Simulation summary

[Co(NO<sub>2</sub>)(H<sub>2</sub>O)<sub>4</sub>]⁺(aq) (distorted octahedral, quartet, ligand bound by 2 O; ligand, in any protonation state: nitrite) was studied in ωB97M-V/SMD//B3LYP-D4 with no outer waters, where its Wiberg bond index (WBI) for Co–O(ligand) equals 0.18, its lowest Co–O(H2O) WBI equals 0.15 and its largest Co–water Wiberg bond order equals 0.17.
Within ωB97M-V/SMD//B3LYP-D4 with no outer waters, the [Co(HO<sub>2</sub>)(H<sub>2</sub>O)<sub>5</sub>]2+ cation in aqueous media (octahedral, quintet, ligand bound by 1 O, protonated at O; ligand, in any protonation state: peroxide) (remark: a ligand is largely a radical, so the oxidation state is only formal) is found to have a Wiberg bond index (WBI) for Co–O(ligand) of 0.17, a lowest Co–O(H2O) WBI of 0.14 and a largest Co–water Wiberg bond order of 0.18.